With DFT-r2SCAN, we obtain for RaSnCl3F3 in P1 (remark: doubtful: the cell and its end members may not have kept one structure) a formation energy referenced to the R-3 phases of RaSnF6 and RaSnCl6 of 27.94 meV per atom.